{"compound": "gas-phase ion-pair formation e⁻ + Hf(iPr)(OMe)3 → Hf(iPr)(OMe)2⁺ (rearranged) + OCH3⁻ + e⁻", "method": "PBE0-D3(BJ)//ωB97X-D3(BJ)", "remark": "not checked against measurements", "thermochemical threshold E_th(0 K) [eV]": 9.29}
{"compound": "Hf in place of Ti at the 180° domain wall on (100) in tetragonal BaTiO3", "system": "with a and b clamped to SrTiO3, charge 0, defect at (0.5, 0.5, 0.5) of the non-polar parent's cell, one defect per 65 Å² of wall, wall moving held flat", "method": "HSE06 on r2SCAN+rVV10 geometries", "remark": "not checked against measurements; may not be converged with the cell's length", "energy barrier for the domain wall to step through the defect in the easier direction [eV]": 0.225, "activation energy of the single wall step that crosses the defect, taken in the harder direction [eV]": 0.225, "ΔE_barrier for the DW to pass the defect, overall, easier direction [eV]": 0.441, "highest overall energy barrier for domain-wall motion past the defect in the harder direction [eV]": 0.441, "ΔE‡ for motion of the undefected domain wall, same area of wall [eV]": 0.413}
{"compound": "phosphosilicate glass with one P to eight Si (modelled as Si32P4O74)", "system": "reaction Si-O + H2O → Si-OH + H-O of one molecule with one Si-O bond, at one 1.62 Å bond picked as typical, with the attacked Si bonded to 4 O, and the leaving O to 2 Si at an angle of 137° to the bond", "method": "PBE0-D3(BJ) on r2SCAN+rVV10 geometries", "remark": "barely checked against measurements; the glass is a bond-switching model; probably about 0.2 eV too low, to judge by coupled cluster on molecules; includes a lasting rearrangement of the glass", "energy of the transition state with respect to the separated reactants (free molecule and glass) [eV]": 1.51}
{"compound": "Ru(0001), with a quarter layer of O in hcp hollows (2×2)", "system": "Si atom (bonded to F and 3 C) of intact adsorbed SiMe3F, coverage 0.99 per nm²", "method": "r2SCAN+rVV10", "bond length d(Si-F) [Å]": 1.65, "bond length d(Si-C) [Å]": 1.85, "height relative to the topmost heavy atom of the surface before adsorption [Å]": 2.6}
{"compound": "amorphous GaZnO_x (Ga/Zn = 5/1)", "system": "Ga atom (neighbours O at 1.85, 1.88, 1.90 and 2.28 Å; nearest metal Ga at 2.91 Å; 4.4 Å from the defect) with the most spin in its sphere at an O vacancy holding one H (charge 0; as H on metal; the missing O was bonded to 3 Ga; nearest metals Ga at 1.8 Å, Ga at 1.9 Å, Ga at 2.3 Å, Ga at 2.9 Å and Ga at 3.3 Å)", "method": "HSE06 on r2SCAN geometries", "remark": "not checked against measurements; a learned potential made the glass; this method's Ga and In couplings were 30 to 70% too small in two measured radicals; the isotropic part lacks core polarization; this form is never the stable one in HSE06", "isotropic hyperfine coupling a_iso of gallium-69 [MHz]": 1684, "⁶⁹Ga hyperfine tensor principal component with the smallest absolute value [MHz]": 1618, "principal value of A(⁶⁹Ga) with the second-largest magnitude [MHz]": 1619, "⁶⁹Ga hyperfine coupling A_zz (largest-magnitude principal value) [MHz]": 1815}
{"compound": "ring-opening step cyclo[CCCHCHCH]* → CCHCHCHC* on the Si-terminated NiSi₂(111) surface", "method": "rev-vdW-DF2", "remark": "not checked against measurements; the surface itself rearranges", "ΔE_rxn (species adsorbed separately) [eV]": 1.21}
{"compound": "rs-Al₀.₇₅Sc₀.₂₅N doped with 18.8 cat.% Be and compensated by V_N on 6.25% of the N sites", "system": "stress-free, one quasi-random Al27Sc12Be9N45 cell", "method": "r2SCAN", "remark": "the same calculation in HSE06 missed its lab check", "calculated VBM–CBM gap (counting any defect levels) [eV]": 1.94}
{"compound": "the reaction Co(CH3C(O)CHC(CH2)O)* → Co* + CH3C(O)CHC(CH2)O* on Al/Co-terminated CoAl(110)", "method": "rev-vdW-DF2", "remark": "this method puts whole depositions too far uphill; the program warned about an electronic state", "ΔE_rxn (species adsorbed separately) [eV]": -0.03}
{"compound": "gas-phase reaction Al(CH3O)(CH3)2 → Al(CH3)2 + CH3O", "method": "r2SCAN-D4//PBE0-D3(BJ)", "remark": "not checked against measurements", "reaction enthalpy at 298 K [kJ/mol]": 457.2}
{"compound": "gas-phase reaction Ta(OMe)5 → Ta(OMe)4 + OMe", "method": "r2SCAN-D4//PBE0-D3(BJ)", "remark": "not checked against measurements", "bond dissociation enthalpy at 298 K [kJ/mol]": 409.7}
{"compound": "gas-phase reaction Zr(NMe2)3(OAc) → Zr(NMe2)3 + OAc", "method": "ωB97M-V//PBE0-D3(BJ)", "remark": "not checked against measurements; the functionals disagree widely", "bond dissociation enthalpy at 298 K [kJ/mol]": 556.6, "Δ_rG (298 K, 1 bar) [kJ/mol]": 502, "Δ_rG (500 K, 1 bar) [kJ/mol]": 462, "Δ_rG (700 K, 1 bar) [kJ/mol]": 423}
{"compound": "restructured, hydroxylated h-La₂O₃(0001) surface bearing OH, after OH-to-F exchange at 0.8 sites per nm²", "system": "1.20 nm² cell", "method": "HSE06//r2SCAN+rVV10", "E_HOMO of the slab's top half (vs. vacuum level) [eV]": -5.31, "conduction band minimum of the slab's upper half relative to vacuum [eV]": -0.77}